Calculated properties

| compound | system | method | remark | mean nearest-neighbor cation–anion distance in cation layer 7 from the face with higher E<sub>vac</sub> [Å] | mean nearest-neighbor cation–anion distance in cation layer 8 from the face with higher E<sub>vac</sub> [Å] |
|---|---|---|---|---|---|
| free-standing (110) slab of tetragonal (P42/nmc) HfO<sub>2</sub> with 8 cation layers | clean slab, indexed to a 3.6 × 3.6 × 5.2 Å bulk cell | r2SCAN+rVV10 | not checked against measurements; it may have no barrier to the lower form; only metastable | 2.116 | 2.055 |